PET-OMat-S (machine-learned potential) run on PtPdGe2 (Pmc2_1), (010) face, 12.5 Å film finished: E_surf = 1.35 J/m2
LDA run on 2H-WTe2 (P63/mmc), P substituting for Te, 1 in 16 (remark: doubtful: the moment doesn't fit the electron count, so bands are partly filled on this k-mesh) finished: total spin magnetic moment of the cell = 0.555 Bohr magnetons, largest local spin magnetic moment μ_spin = 0.120 Bohr magnetons
PBE run on YAgPb (P-62m), (10-10) face, 13.1 Å film (remark: doubtful) finished: electronic DOS in a window of about ±0.2 eV centered on the Fermi energy = 0.333 states/eV per atom
SevenNet-0 (machine-learned potential) run on ordered Ti0.5Zr0.5O2 (P2_1/c) finished: formation energy from the elements = -3.18 eV/atom [measured: ZrTiO4 (Pbcn): formation enthalpy -2024.1 kJ/mol (298 K)]
PBE0@PBE run on Ta2O5 (Pmmn), (010) face, 19.7 Å film finished: calculated band-gap energy = 3.52 eV [measured: bulk Ta2O5 (phase not stated): band gap 3.9 eV]
PBE run on ordered Mg0.5Zn0.5O (P3m1), (11-20) face, 6.6 Å film finished: E_surf = 1.09 J/m2
RPBE run on FeB-type TiSi (Pnma), scandium substitutional on titanium, 25% Sc finished: electronic DOS in a window of about ±0.4 eV centered on the Fermi energy = 0.505 states/eV per atom
AM05 run on Ti4Ta2HfVSi8 (Cmmm) finished: volume per atom = 14.6 A^3/atom
GFN1-xTB (tight binding) run on ordered NbS0.5Se1.5 (P3m1) finished: electronic DOS in a window of about ±0.4 eV centered on the Fermi energy = 1.063 states/eV per atom
PET-MAD-S 1.6 (machine-learned potential) run on Ti2HfCN2 (I4/mmm) finished: B_0 = 258 GPa
MACE-MPA-0+D3(BJ) (machine-learned potential) run on ordered Mg0.25Zn0.75O (Pmm2), neutral vacancy on the magnesium sublattice, under -1% of biaxial strain in the (001) plane, 32-atom cell, from the pure elements finished: E_form = 7.22 eV
PET-OMAD-S (machine-learned potential) run on Hf3Ge2 (P4/mbm), (100) face, 14.2 Å film finished: E_surf = 2.16 J/m2
LDA run on 1T-NbSe2 finished: electronic DOS in a window of about ±0.2 eV centered on the Fermi energy = 0.546 states/eV per atom, average band velocity magnitude at E_F = 5.177 10⁵ m/s
r2SCAN run on Ta2NbV3N6 (P-6) (remark: doubtful: it includes the strain energy of another functional's geometry) finished: enthalpy of mixing ΔH_mix from the P-6 end members TaVN2 and NbVN2 = -5.011 meV atom⁻¹
PET-MAD-S 1.6 (machine-learned potential) run on ordered Hf0.5Zr0.5STe0.75Se0.25, two-dimensional (2D) nanosheet finished: formation energy from the elements = -1.47 eV/atom
r2SCAN run on ordered Hf0.5Ti0.5C (R-3m), nitrogen substitutional on carbon, 1 in 14 finished: electronic DOS in a window of about ±0.4 eV centered on the Fermi energy = 0.139 states/eV per atom